DFT results

[BEEF-vdW on rev-vdW-DF2 geometries] bare wurtzite ZnO(10-10), ordered monolayer of the sulfonic acid C6H6O3S (R-SO3H → RSO3* + H*, R = phenyl, H* on a surface anion), 3.98 molecules per nm², 2 per cell (remark: not checked against measurements): reaction energy per molecule relative to the uncoated surface and gas-phase molecules (negative = favorable) = -2.41 eV